Simulation summary

[HSE06 on r2SCAN geometries] a-In–Ga–Zn–O with cation ratio In:Ga:Zn = 3:1:2, In atom (bonded to 6 O; 3.16 Å from the defect) at interstitial H (charge -1; as H on metal; nearest metals In at 1.8 Å, In at 2.1 Å, Zn at 2.6 Å, Ga at 3.1 Å and In at 3.2 Å) (remark: such values missed their lab check, which had only other elements; a learned potential made the glass; usually not the lowest form at this charge): C_Q(¹¹⁵In) = 139 MHz
[one-shot HSE06 on r2SCAN+rVV10 orbitals and geometries] free-standing ZrO2 slab (parent phase: tetragonal P42/nmc, orientation: (110), cation layers: 3), pristine surface, indexed using lattice parameters 3.6, 3.6 and 5.2 Å (remark: not checked against measurements; the film left that phase as it relaxed, and what it became depends on the search; the k-mesh can miss a band edge): average ionization potential of the two surfaces = 8.27 eV, electron affinity averaged over both surfaces = 2.89 eV, computed VBM–CBM gap (counting any surface states) = 5.4 eV
[HSE06 + one-dimensional multiphonon theory] quartz (SiO2) (space group P3221, #154), hafnium dopant on a silicon site neighboring hydrogen in an interstitial position, spin magnetic moments of 1 and 0 μB in charge states 0 and -1, respectively, metastable in charge state 0 (remark: one charge is never the lowest (negative U); one vibration describes it poorly; other routes probably dominate; depends on where the coupling is taken; such values missed their lab check badly, and real capture can be far faster): direct non-radiative multiphonon capture cross-section for holes at 300 K, defect initially in charge state -1 = 2e-18 cm², direct non-radiative multiphonon capture cross-section for holes at 150 K, defect initially in charge state -1 = 2.4e-18 cm², direct non-radiative multiphonon capture cross-section for holes at 450 K, defect initially in charge state -1 = 3e-18 cm², hole capture coefficient C_p at 300 K by direct multiphonon capture, initial charge state -1 = 1.1e-11 cm³/s, thermal activation energy of σ_p near 300 K, hole capture by the defect in charge state -1 = 0.01 eV
[ωB97M(2)//PBE0-D3(BJ)] the gas-phase reaction SiBrI3 → SiBrI + I2 (remark: not checked against measurements): ΔH_298K of reaction = 280.0 kJ/mol
[r2SCAN+rVV10 on rescaled rev-vdW-DF2 geometries] Zn in place of one Mo atom 3.1 Å below the Si-terminated tetragonal MoSi2(112) surface (remark: the same calculation in rev-vdW-DF2 missed its lab check on pure metals): substitutional energy of Zn at the Mo site (μ_Zn and μ_Mo from the pure solids) = 3.24 eV, energy change on moving the impurity to this site from an equivalent site 5.0 Å below the surface = -0.47 eV
[HSE06 ΔSCF on r2SCAN+rVV10 geometries] a-HfO2 (6.7 OH/nm²), F atom (bonded to Hf of the surface) of reacted XeF2 (split into Xe (with no bond to the surface) and 2 × F (on Hf)), surface coverage 0.84 nm⁻² (remark: not checked against measurements; one small patch, and a learned potential made the glass; other products may be lower): F 1s core-level shift (CLS) from the line of F bound to Xe in gas-phase XeF2 = -3.55 eV
[LDA] Lu-substituted wurtzite AlN (8.33% cation-site substitution), (0001) epitaxial film, -1% biaxial strain, alloy modeled by one Al44Lu4N48 SQS, polarization reversal of 48 formula units along the lowest path found without constraints (remark: not checked against measurements): ferroelectric switching energy barrier = 83.6 meV per formula unit
[ωB97M-V/C-PCM//B3LYP-D4] aqueous SiH2F-H + OH⁻ reaction (Si-H bond broken), explicit solvation by 3 further H2O, 1 mol dm⁻³ etchant, by an associative mechanism (remark: this method missed its lab check; the change with temperature is unreliable): per-bond log10 TST rate (rate in s⁻¹) for 1 M etchant at T = 80 °C = 4.1